Relaxed structures from a DFT study of randomly placed Re atoms on W sites in W (Im-3m); 25.0 per 100 lattice sites

They can include metastable forms, forms that only their symmetry keeps from distorting, and reference structures, such as a clean host or a free molecule. Many lattices were held, and may come from another functional. Learned potentials proposed many of the starting structures, and made any amorphous part.

A periodic cell (50 Re and 150 W atoms), relaxed in PBEsol with the lattice free:
200
Lattice="-3.1359 -6.2652 -12.5177 3.1317 -12.5162 6.2528 -14.0674 -1.5625 4.6813" pbc="T T T"
Re -4.711 -7.822 -10.951
W -6.254 -9.39 -9.386
Re -3.146 -9.424 -9.375
W -6.26 -6.255 -9.376
W -3.133 -6.273 -9.381
W -1.562 -14.086 -7.83
W -7.827 -10.955 -7.831
W -4.692 -10.959 -7.813
W -1.558 -10.942 -7.821
W -14.067 -7.829 -7.836
Re -10.949 -7.819 -7.842
W -7.83 -7.821 -7.845
W -4.674 -7.823 -7.823
W -4.689 -4.689 -7.812
W -6.268 -15.654 -6.276
W -3.13 -15.646 -6.255
W -12.509 -12.53 -6.271
W -9.376 -12.52 -6.256
W -6.257 -12.502 -6.262
W -3.127 -12.513 -6.252
Re -15.653 -9.387 -6.268
W -12.524 -9.39 -6.26
W -9.377 -9.395 -6.265
Re -6.259 -9.379 -6.281
W -3.135 -9.374 -6.261
W -12.507 -6.251 -6.256
W -9.367 -6.263 -6.263
Re -6.265 -6.255 -6.288
Re -3.14 -6.228 -6.273
W -7.821 -17.221 -4.713
W -4.695 -17.209 -4.709
W -1.569 -17.222 -4.704
W -14.058 -14.092 -4.705
Re -10.935 -14.074 -4.714
Re -7.81 -14.095 -4.69
Re -4.727 -14.094 -4.685
W -1.58 -14.085 -4.697
W -14.088 -10.967 -4.703
W -10.952 -10.959 -4.712
W -7.817 -10.967 -4.697
W -4.689 -10.952 -4.677
W -1.571 -10.945 -4.688
W -14.075 -7.822 -4.715
W -10.941 -7.828 -4.697
W -7.806 -7.828 -4.707
Re -4.69 -7.823 -4.679
W -1.581 -7.816 -4.721
Re -4.676 -4.756 -4.672
W -7.801 -4.693 -4.692
W -1.58 -4.692 -4.7
W -12.489 -15.65 -3.16
W -6.259 -12.501 -3.15
Re -15.597 -9.388 -3.162
W -6.259 -9.385 -3.15
Re -6.269 -3.121 -3.157
W -9.39 -18.761 -3.135
W -6.259 -18.77 -3.141
Re -9.387 -15.661 -3.102
W -6.276 -15.663 -3.141
W -3.131 -15.638 -3.113
W -0.001 -15.647 -3.13
W -12.499 -12.506 -3.138
Re -9.393 -12.507 -3.129
Re -3.098 -12.518 -3.14
W -0.006 -12.511 -3.141
Re -12.534 -9.38 -3.146
W -9.394 -9.404 -3.135
W -3.109 -9.397 -3.121
W -15.625 -6.277 -3.147
Re -12.541 -6.264 -3.147
W -9.378 -6.268 -3.144
W -6.252 -6.254 -3.149
Re -3.081 -6.277 -3.11
W -3.134 -3.14 -3.142
W -14.074 -17.211 -1.582
W -10.953 -17.214 -1.573
W -7.818 -17.206 -1.566
W -4.695 -17.189 -1.576
Re -14.062 -14.085 -1.574
W -10.927 -14.079 -1.595
Re -7.769 -14.067 -1.587
Re -4.751 -14.066 -1.607
W -1.584 -14.072 -1.581
W -14.073 -10.962 -1.567
W -7.796 -10.962 -1.565
Re -4.695 -10.973 -1.558
Re -1.561 -10.95 -1.553
W -10.942 -10.931 -1.568
W -14.075 -7.824 -1.565
Re -10.923 -7.799 -1.56
W -7.829 -7.824 -1.574
W -4.691 -7.844 -1.588
W -1.546 -7.845 -1.574
Re -10.901 -4.756 -1.601
W -14.082 -4.691 -1.584
W -7.829 -4.686 -1.577
W -4.701 -4.706 -1.591
W -1.564 -4.702 -1.569
W -1.576 -1.568 -1.548
W -12.512 -18.788 -0.024
Re -9.379 -15.656 0.004
W -6.234 -15.654 0.004
W -12.501 -15.648 -0.026
Re -3.108 -15.647 0.006
Re -0.008 -15.646 -0.022
Re -3.101 -12.568 -0.01
W -12.503 -12.51 -0.017
W -9.372 -12.531 -0.015
W -6.228 -12.517 -0.001
W -0.014 -12.544 -0.011
W -12.514 -9.362 -0.02
W -9.37 -9.395 0.004
W -6.242 -9.389 -0.009
Re -3.118 -9.381 -0.004
W -0.011 -9.394 -0.012
W -6.257 -6.258 -0.02
W -3.127 -6.274 -0.014
W 0.001 -6.258 -0.003
Re -12.563 -6.21 -0.025
W -9.386 -6.246 0
Re -9.414 -3.133 0
W -6.278 -3.127 -0.026
W -3.14 -3.136 -0.009
W -0.003 -3.121 0.011
W -10.947 -17.204 1.549
W -10.949 -14.066 1.541
W -7.809 -14.084 1.536
W -4.697 -14.074 1.546
Re -14.067 -10.948 1.519
Re 1.556 -10.94 1.543
W -14.059 -7.834 1.548
Re -10.94 -7.81 1.516
W -10.95 -4.709 1.537
W -4.689 -4.689 1.549
W -7.802 -17.219 1.568
W -1.547 -14.109 1.571
W 1.583 -14.079 1.56
W -7.812 -10.957 1.551
Re -4.699 -10.959 1.554
W -1.563 -10.96 1.553
W -10.95 -10.932 1.551
W -7.828 -7.82 1.565
W -4.697 -7.831 1.556
W -1.554 -7.821 1.563
W -14.079 -4.685 1.56
W -7.819 -4.677 1.556
W -1.566 -4.683 1.563
Re -4.688 -1.552 1.563
Re -7.798 -1.546 1.567
W -12.503 -15.645 3.105
Re -9.381 -15.648 3.112
W -6.25 -15.643 3.123
W -12.525 -12.507 3.116
W -9.386 -12.523 3.128
W -6.254 -12.521 3.121
W -3.118 -12.534 3.094
W 0.01 -12.529 3.118
Re -12.495 -9.391 3.133
Re -9.381 -9.406 3.135
W -6.263 -9.389 3.126
W -3.126 -9.394 3.107
W 0.002 -9.388 3.122
W -12.506 -6.265 3.098
W -9.376 -6.268 3.116
W -6.253 -6.259 3.124
W -3.122 -6.258 3.124
W 0.012 -6.255 3.131
W -12.503 -3.127 3.109
W -9.382 -3.126 3.114
W -6.249 -3.131 3.116
W -10.951 -14.086 4.69
W -7.8 -14.111 4.67
Re -4.686 -14.062 4.695
W -1.57 -14.08 4.697
W -10.948 -10.963 4.677
W -7.804 -10.965 4.676
W -4.682 -10.967 4.669
Re -1.561 -10.953 4.677
W 1.564 -10.951 4.671
W -10.939 -7.821 4.666
W -7.823 -7.817 4.706
W -4.695 -7.829 4.703
W -1.561 -7.825 4.709
W -10.944 -4.698 4.677
W -7.82 -4.681 4.686
Re -9.356 -15.643 6.216
Re -9.383 -12.531 6.245
W -3.127 -12.512 6.237
W 0.007 -12.51 6.249
W -12.489 -9.389 6.233
Re -9.391 -9.432 6.222
W -12.501 -6.251 6.236
W -6.272 -12.525 6.256
W -6.267 -9.393 6.264
Re -10.958 -14.104 7.827
W -7.812 -14.08 7.814
W -10.937 -10.973 7.814
W -7.809 -10.94 7.806
Re -9.362 -12.502 9.365
W -10.934 -14.072 10.921

A periodic cell (50 Re and 150 W atoms), relaxed in PBEsol with the lattice free:
200
Lattice="0.0004 -6.2519 -12.5032 -12.51 -6.2567 3.1286 -6.2602 12.5221 -6.2606" pbc="T T T"
Re -7.826 4.71 -17.17
W -6.242 3.132 -15.664
W -12.508 3.144 -15.631
W -9.388 3.154 -15.627
W -6.24 6.271 -15.639
W -17.201 -1.557 -14.066
Re -14.071 -1.563 -14.101
W -7.82 -1.556 -14.075
W -4.689 -1.553 -14.068
W -10.96 -1.544 -14.071
W -17.204 1.573 -14.079
W -14.063 1.568 -14.078
Re -10.936 1.563 -14.084
W -7.836 1.59 -14.079
W -4.705 1.583 -14.082
W -10.939 4.691 -14.062
Re -7.815 4.708 -14.071
Re -4.733 4.705 -14.055
Re -12.51 -6.231 -12.488
Re -15.646 -3.128 -12.513
W -12.534 -3.114 -12.498
W -9.397 -3.124 -12.501
W -6.259 -3.12 -12.505
W -3.129 -3.132 -12.514
Re -15.643 0.021 -12.515
W -12.529 0.02 -12.506
W -9.373 0.006 -12.511
Re -6.266 0.018 -12.5
W -3.14 0.016 -12.518
W -15.635 3.14 -12.504
W -9.412 3.141 -12.488
W -6.263 3.121 -12.514
Re -12.55 3.155 -12.503
W -9.398 6.285 -12.518
W -6.257 6.277 -12.509
W -6.276 9.4 -12.478
W -14.104 -1.558 -10.965
Re -10.943 1.554 -10.979
W -7.841 1.597 -10.952
Re -10.908 4.729 -10.953
Re -7.811 4.731 -10.988
W -14.074 -7.813 -10.935
W -10.942 -7.828 -10.938
Re -7.826 -7.812 -10.94
W -4.686 -7.833 -10.929
W -14.079 -4.687 -10.935
W -10.948 -4.682 -10.929
W -7.822 -4.692 -10.937
W -4.692 -4.688 -10.942
W -1.563 -4.686 -10.93
W -7.803 -1.552 -10.942
Re -4.658 -1.573 -10.945
Re -1.583 -1.569 -10.931
W -10.955 -1.543 -10.944
W -17.2 1.576 -10.931
W -14.07 1.571 -10.939
W -4.698 1.566 -10.946
W -14.072 4.72 -10.933
W -4.708 4.709 -10.948
Re -7.814 7.805 -10.946
W -12.513 -9.385 -9.38
W -9.374 -9.388 -9.368
W -6.258 -6.255 -9.376
W -12.515 -6.245 -9.372
W -9.396 -6.247 -9.364
W -3.124 -6.243 -9.369
W -15.639 -3.116 -9.397
Re -12.515 -3.119 -9.376
W -9.389 -3.111 -9.366
W -6.257 -3.111 -9.373
W -3.124 -3.132 -9.363
W -15.636 0.011 -9.392
W -12.517 0.015 -9.385
W -9.373 0.02 -9.382
Re -6.266 0.024 -9.379
W -3.132 0.006 -9.378
W -15.626 3.145 -9.383
Re -12.496 3.131 -9.429
Re -9.398 3.137 -9.365
W -6.277 3.136 -9.386
W -12.515 6.238 -9.38
W -9.383 6.249 -9.379
W -6.262 6.285 -9.358
Re -6.286 9.412 -9.339
W -10.962 -7.821 -7.815
W -7.819 -7.817 -7.825
W -14.081 -4.697 -7.806
W -10.946 -4.677 -7.793
W -7.824 -4.688 -7.797
W -4.698 -4.691 -7.806
W -1.55 -4.687 -7.796
W -14.086 -1.556 -7.821
W -7.814 -1.559 -7.812
W -4.674 -1.554 -7.832
Re -1.56 -1.562 -7.813
W -10.955 -1.541 -7.818
Re -17.199 1.57 -7.821
W -14.08 1.583 -7.82
Re -10.959 1.558 -7.827
W -7.831 1.568 -7.819
W -4.687 1.58 -7.818
W -17.207 4.691 -7.807
Re -14.079 4.713 -7.822
W -10.964 4.695 -7.829
W -7.827 4.697 -7.845
W -4.69 4.718 -7.811
Re -10.935 7.808 -7.823
W -7.828 7.825 -7.822
Re -9.389 -6.272 -6.261
Re -12.487 -6.239 -6.269
W -15.635 -3.122 -6.254
W -12.496 -3.137 -6.25
Re -9.377 -3.122 -6.263
Re -3.163 -3.136 -6.253
W -15.644 0.008 -6.252
W -9.369 -0.003 -6.257
Re -6.251 0.005 -6.269
W -3.138 0.008 -6.256
W -12.52 3.147 -6.283
W -9.385 3.142 -6.272
W -6.252 3.148 -6.264
W -15.653 3.156 -6.254
Re -15.628 6.281 -6.275
W -12.515 6.283 -6.262
W -9.368 6.263 -6.264
Re -6.263 6.286 -6.271
W -9.373 9.391 -6.274
Re -6.261 9.354 -6.29
W -6.261 12.493 -6.258
W -12.502 -9.374 -6.237
W -6.271 -6.263 -6.25
W -6.256 -3.121 -6.249
W -12.519 -0.003 -6.248
W -3.122 3.145 -6.244
Re -17.175 1.594 -4.758
W -10.953 -7.809 -4.672
W -14.056 -4.702 -4.685
Re -10.916 -4.692 -4.658
Re -7.811 -4.689 -4.659
W -4.687 -4.703 -4.672
W -14.079 -1.569 -4.677
W -10.949 -1.571 -4.687
W -7.814 -1.572 -4.67
W -4.681 -1.563 -4.685
Re -1.559 -1.553 -4.718
W -14.086 1.575 -4.699
W -10.953 1.567 -4.711
W -7.818 1.568 -4.696
W -4.687 1.582 -4.692
Re -17.179 4.725 -4.676
W -14.089 4.706 -4.699
W -10.953 4.71 -4.705
W -7.803 4.71 -4.701
Re -4.677 4.69 -4.68
W -14.069 7.837 -4.696
Re -10.932 7.823 -4.681
Re -7.868 7.848 -4.668
W -4.718 7.806 -4.723
W -9.385 -6.26 -3.126
W -12.506 -6.243 -3.131
Re -12.518 -3.128 -3.131
W -9.391 -3.13 -3.13
W -6.238 -3.131 -3.116
W -3.104 -3.124 -3.137
Re -15.656 0.033 -3.133
W -12.531 -0.008 -3.117
W -9.394 -0.001 -3.131
W -6.25 0.003 -3.132
W -3.122 0.006 -3.129
W -15.664 3.126 -3.118
W -12.526 3.123 -3.135
W -9.391 3.132 -3.138
W -6.253 3.133 -3.129
Re -3.124 3.11 -3.107
W -15.644 6.263 -3.131
W -12.522 6.266 -3.137
W -9.378 6.254 -3.131
W -6.251 6.267 -3.134
W -14.069 -4.691 -1.564
W -10.936 -4.697 -1.559
W -7.804 -4.685 -1.573
Re -14.099 -1.559 -1.553
W -10.96 -1.565 -1.559
Re -7.834 -1.561 -1.561
W -4.692 -1.569 -1.559
W -1.554 -1.559 -1.558
W -14.085 1.56 -1.565
W -10.958 1.571 -1.57
W -7.826 1.557 -1.566
W -4.695 1.565 -1.565
W -1.545 1.555 -1.558
W -12.499 -6.268 0.004
W -12.517 -3.125 -0.012
W -9.375 -3.142 -0.004
Re -6.241 -3.135 -0.003
W -15.639 0.009 -0.008
W -9.393 -0.007 0.002
W -6.26 -0.018 -0.002
W -3.131 -0.008 -0.003
Re -10.946 -4.699 1.574

A periodic cell (50 Re and 150 W atoms), relaxed in PBEsol with the lattice free:
200
Lattice="-0.0032 12.5153 6.2589 0.0022 6.2563 -12.5152 -15.6473 0.0021 0.0038" pbc="T T T"
W -6.253 6.257 -12.502
W -10.958 7.811 -10.95
W -7.813 7.822 -10.976
Re -4.712 7.82 -10.976
W -14.09 7.827 -10.938
W -1.584 7.838 -10.922
W -12.531 6.249 -9.392
W -9.391 6.229 -9.39
Re -15.635 6.261 -9.44
W -6.253 6.25 -9.383
W -3.111 6.283 -9.392
W -12.525 9.386 -9.386
W -9.378 9.369 -9.396
W -6.244 9.381 -9.389
W -0.016 9.387 -9.375
Re -3.106 9.457 -9.41
W -12.538 12.517 -9.363
W -9.386 12.514 -9.377
Re -0.014 12.513 -9.372
W -14.085 4.688 -7.819
Re -10.979 4.687 -7.801
W -7.841 4.693 -7.82
W -4.682 4.696 -7.83
Re -1.558 4.69 -7.816
Re -14.089 7.818 -7.812
W -10.968 7.808 -7.826
W -7.821 7.821 -7.829
W -4.67 7.833 -7.838
Re -1.55 7.787 -7.795
W -14.077 10.938 -7.808
Re -10.95 10.934 -7.835
W -1.561 10.947 -7.814
W -7.83 10.953 -7.818
W -4.698 10.965 -7.815
W -14.105 14.072 -7.798
W -10.966 14.073 -7.803
W -7.823 14.093 -7.816
W -4.689 14.102 -7.804
Re -1.562 14.099 -7.769
W -3.129 3.127 -6.252
W -6.248 6.248 -6.256
W -12.531 6.261 -6.254
W -9.385 6.252 -6.26
W -3.122 6.258 -6.251
W -0.001 6.259 -6.267
W -12.523 9.4 -6.25
W -9.386 9.383 -6.255
W -6.251 9.382 -6.259
W -3.112 9.391 -6.279
W -6.257 12.519 -6.256
W -3.113 12.515 -6.28
W -12.517 15.633 -6.259
W -6.258 15.65 -6.256
W -3.134 15.65 -6.271
W -15.644 15.667 -6.264
W -12.534 3.132 -6.244
Re -15.639 9.408 -6.239
W -15.627 12.507 -6.245
Re -12.518 12.511 -6.233
W -9.398 12.524 -6.235
W -9.386 15.649 -6.246
W -14.074 4.699 -4.689
Re -10.953 4.675 -4.704
W -7.843 4.687 -4.692
W -4.697 4.679 -4.69
W -1.569 4.692 -4.697
W -14.09 7.838 -4.693
W -10.957 7.806 -4.699
W -7.819 7.823 -4.69
W -4.686 7.831 -4.692
W -1.566 7.825 -4.682
W -10.945 10.939 -4.706
W -14.086 10.969 -4.671
W -7.818 10.953 -4.69
Re -4.696 10.965 -4.69
W -1.578 10.958 -4.684
Re -14.121 14.103 -4.662
W -10.968 14.095 -4.662
W -7.816 14.077 -4.687
Re -4.685 14.071 -4.684
W -1.566 14.086 -4.686
W -14.078 17.2 -4.687
Re -10.971 17.207 -4.675
W -7.833 17.212 -4.701
W -4.696 17.213 -4.708
W -1.578 17.209 -4.697
Re -12.455 12.493 -3.174
W -12.515 3.13 -3.128
W -9.365 3.137 -3.116
W -3.142 3.122 -3.11
W -0.003 3.117 -3.129
Re -6.253 3.189 -3.129
Re -15.635 6.247 -3.146
W -3.116 6.246 -3.109
W -12.523 6.265 -3.128
W -9.386 6.264 -3.128
W -6.252 6.256 -3.127
W -15.646 9.385 -3.13
W -12.511 9.399 -3.135
Re -9.389 9.407 -3.123
W -6.262 9.384 -3.122
W -3.131 9.385 -3.126
W -15.623 12.517 -3.113
Re -9.401 12.514 -3.12
W -6.275 12.514 -3.116
W -3.123 12.519 -3.13
W -12.495 15.628 -3.139
Re -9.35 15.597 -3.133
W -6.267 15.64 -3.124
W -3.138 15.655 -3.136
W -0.004 15.676 -3.144
Re -7.799 1.513 -1.591
Re -4.723 1.512 -1.575
W -14.087 1.568 -1.567
W -10.931 1.577 -1.58
W -1.591 1.552 -1.563
W -14.079 4.703 -1.56
Re -10.971 4.706 -1.587
W -7.84 4.681 -1.555
W -1.557 4.711 -1.569
W -14.104 7.84 -1.557
W -10.967 7.824 -1.562
W -7.825 7.814 -1.56
W -4.676 7.818 -1.557
W -7.823 10.939 -1.555
Re -14.098 10.957 -1.556
W -10.982 10.971 -1.555
W -4.686 10.953 -1.555
W -1.558 10.953 -1.552
Re -14.091 14.091 -1.579
W -4.682 14.077 -1.55
Re -1.543 14.101 -1.581
W -4.695 4.669 -1.549
Re -1.565 7.85 -1.543
Re -11.027 14.148 -1.492
W -7.839 14.076 -1.535
Re -9.379 12.477 -0.051
Re -15.633 0.01 0.009
W -9.387 0.011 -0.007
W -3.102 0.031 0.01
W -12.507 3.124 -0.004
Re -9.377 3.13 0.013
W -6.253 3.126 -0.026
W -0.007 3.118 0.005
Re -3.098 3.161 0.015
Re -3.148 6.214 0.024
W -0.003 6.248 -0.012
W -12.524 6.257 0.009
W -9.382 6.258 0.005
W -6.254 6.255 -0.006
W -15.646 9.41 0.015
W -12.512 9.394 0.007
W -9.378 9.392 -0.003
Re -6.262 9.374 -0.006
W -3.15 9.376 0.023
W -12.523 12.514 -0.022
W -6.264 12.501 -0.004
W -3.116 12.51 -0.004
Re -0.006 12.509 0.043
W -9.369 15.623 -0.013
W -6.256 15.635 0.012
W -0.004 15.635 0.006
Re -1.539 7.824 1.496
W -14.083 4.698 1.572
W -10.952 4.689 1.559
W -7.823 4.698 1.571
Re -4.755 4.665 1.574
W -1.561 4.726 1.557
W -14.11 7.827 1.571
W -10.965 7.818 1.575
W -7.818 7.831 1.571
W -4.685 7.812 1.564
W -1.591 10.929 1.58
W -14.087 10.953 1.571
W -10.958 10.966 1.569
W -7.815 10.963 1.584
Re -4.705 10.991 1.589
W -14.074 14.077 1.551
Re -10.943 14.107 1.561
Re -7.832 14.076 1.592
Re -4.714 14.051 1.586
W -1.588 14.074 1.561
W -6.233 6.269 3.131
Re -3.101 6.265 3.122
Re -3.106 9.298 3.109
W -12.532 9.382 3.14
W -9.38 9.395 3.129
W -6.223 9.388 3.119
Re -0.005 9.381 3.123
W -12.529 12.514 3.124
W -9.402 12.517 3.104
W -6.261 12.531 3.113
W -3.107 12.485 3.124
W -0.007 12.496 3.135
W -14.103 10.946 4.705
Re -1.627 10.947 4.706
W -10.947 10.955 4.705
Re -7.807 10.96 4.69
Re -4.708 10.983 4.689
W -12.525 12.515 6.259
